DFT results

Compound & Symmetry & System & Method & Remark & Formation energy E_f [eV] \\
\hline
Co₂Rh₃La₂B₄ & No. 69 & neutral Rh(La) center, 33-atom cell, chemical potentials of the pure elements & WC & doubtful: it includes the strain energy of another functional's geometry & 2.08 \\
Ag₃Pt₅ & No. 8 & neutral V(Pt) center (site 1 of 3), 32-atom host supercell, Pt-rich regime & r2SCAN & - & 1.20 \\
BaTeSe2 & C2/c & neutral Te-on-Se antisite, 32-atom cell, from the pure elements & rev-vdW-DF2 & - & 0.41 \\
Ag4Br3I & I-42m & neutral I vacancy, 32-atom cell, from the pure elements & BEEF-vdW & doubtful: the cell, or its vacuum, may be too small for this result & 2.72 \\
Ag₈BaTe₆ & No. 148 & neutral V(Ag) center (7-fold site), 30-atom cell, chemical potentials of the pure elements & PET-OMat-S (machine-learned potential) & - & 0.40 \\
SnZn₃Pt₄Ca₂ & No. 115 & neutral V(Ca) center, 30-atom cell, chemical potentials of the pure elements & r2SCAN+SOC & doubtful: it includes the strain energy of another functional's geometry & 3.87 \\
rhombohedral boron nitride & - & neutral Hᵢ center, 64-atom host supercell, B-rich regime & LDA & doubtful: it includes the strain energy of another functional's geometry & 2.79 \\
Sn3Si4Ge7 & R3 & neutral Si vacancy (site 1 of 2), 28-atom cell, from the pure elements & PET-OMat-S (machine-learned potential) & - & 2.17 \\
La2HfRh4Ge3 & P-4m2 & neutral Rh vacancy (site 2 of 3), 30-atom cell, from the pure elements & r2SCAN+SOC & doubtful: it includes the strain energy of another functional's geometry & 2.19 \\
Ir₂K₃O₆ & No. 148 & neutral V(Ir) center (site 2 of 3), 44-atom cell, chemical potentials of the pure elements & TM & doubtful: it includes the strain energy of another functional's geometry & 2.96 \\
TiRh4Zn2Al & P4/mmm & neutral Ti vacancy, 32-atom cell, from the pure elements & PET-OMat-S (machine-learned potential) & - & 3.94 \\
Bi₃Y₄ & No. 220 & neutral Bi(Y) center, 28-atom host supercell, Y-rich regime & PBEsol & - & 3.52 \\